Computed values

Formula & Space group & Method & Remark & Result \\
\hline
KTlO$_{2}$ & No. 166 & r²SCAN + spin-orbit coupling & The undoped crystal's own electrons and holes change the coefficient by 10 μV/K or more up to 10¹⁸ per cm³ at 900 K, and the second set's often at heavier doping and lower temperature too. Those values hang on the gap, and on giving electrons and holes the same relaxation time. r2SCAN usually makes a gap too narrow. HSE06 gives these bands a gap of 2.04 eV & n$_{i}$ at 900 K 7.9e+16 cm⁻³ \\
tetragonal magnesium cobalt hydride & - & HSE06 + spin-orbit coupling & - & n$_{i}$ at 900 K 5e+16 cm⁻³ \\
K2Sn2S5 & C2/c & r²SCAN + spin-orbit coupling & - & n$_{i}$ at 900 K 1.7e+15 cm⁻³ \\
NbRuP & No. 62 & HSE06 + spin-orbit coupling & - & n$_{i}$ at 300 K 7.3e+20 cm⁻³; n$_{i}$ at 600 K 8.1e+20 cm⁻³; n$_{i}$ at 900 K 9.6e+20 cm⁻³ \\
PtCr2O8 & C2/m & r²SCAN + spin-orbit coupling & The undoped crystal's own electrons and holes change the coefficient by 10 μV/K or more up to 10¹⁹ per cm³ at 900 K, and the second set's often at heavier doping and lower temperature too. Those values, of which some even have their sign reversed, hang on the gap, and on giving electrons and holes the same relaxation time. r2SCAN usually makes a gap too narrow. HSE06 gives these bands a gap of 2.12 eV & n$_{i}$ at 600 K 3.4e+16 cm⁻³; n$_{i}$ at 900 K 1.6e+18 cm⁻³ \\
Ca$_{2}$ZnPN & No. 11 & HSE06 + spin-orbit coupling & - & n$_{i}$ at 900 K 4e+15 cm⁻³ \\
TeSe$_{2}$ & No. 166 & r²SCAN + spin-orbit coupling & The undoped crystal's own electrons and holes change the coefficient by 10 μV/K or more up to 10¹⁹ per cm³ at 300 K, up to 10²⁰ at 600 K and up to 10²⁰ at 900 K, and the second set's often at heavier doping and lower temperature too. Those values, of which some even have their sign reversed, hang on the gap, and on giving electrons and holes the same relaxation time. r2SCAN usually makes a gap too narrow. HSE06 gives these bands a gap of 0.25 eV & n$_{i}$ at 300 K 5.4e+17 cm⁻³; n$_{i}$ at 600 K 6.3e+18 cm⁻³; n$_{i}$ at 900 K 2.3e+19 cm⁻³ \\
LiBeAs & P4/nmm & HSE06 + spin-orbit coupling & - & n$_{i}$ at 900 K 5.5e+15 cm⁻³ \\
ZrSiS & P4/nmm & r²SCAN + spin-orbit coupling & The undoped crystal's own electrons and holes change the coefficient by 10 μV/K or more up to 10²⁰ per cm³ at 300 K, up to 10²¹ at 600 K and up to 10²¹ at 900 K, and the second set's often at heavier doping and lower temperature too. Those values hang on the overlap, and on giving electrons and holes the same relaxation time. r2SCAN can close a real gap & n$_{i}$ at 300 K 2.2e+20 cm⁻³; n$_{i}$ at 600 K 3.4e+20 cm⁻³; n$_{i}$ at 900 K 4.9e+20 cm⁻³ \\
LiMgAuSn & No. 216 & r²SCAN + spin-orbit coupling & The undoped crystal's own electrons and holes change the coefficient by 10 μV/K or more up to 10²⁰ per cm³ at 300 K, up to 10²¹ at 600 K and up to 10²¹ at 900 K, and the second set's often at heavier doping and lower temperature too. Those values, of which some even have their sign reversed, hang on the overlap, and on giving electrons and holes the same relaxation time. r2SCAN can close a real gap. HSE06 gives these bands no gap & n$_{i}$ at 300 K 1e+21 cm⁻³; n$_{i}$ at 600 K 1e+21 cm⁻³; n$_{i}$ at 900 K 1.1e+21 cm⁻³ \\
Pd$_{2}$GeO$_{6}$ & No. 12 & r²SCAN + spin-orbit coupling & - & n$_{i}$ at 900 K 3.4e+16 cm⁻³ \\
bismuth triiodide & No. 162 & r²SCAN + spin-orbit coupling & The undoped crystal's own electrons and holes change the coefficient by 10 μV/K or more up to 10¹⁸ per cm³ at 900 K, and the second set's often at heavier doping and lower temperature too. Those values hang on the gap, and on giving electrons and holes the same relaxation time. r2SCAN usually makes a gap too narrow. HSE06 gives these bands a gap of 1.53 eV & n$_{i}$ at 900 K 5.4e+16 cm⁻³ \\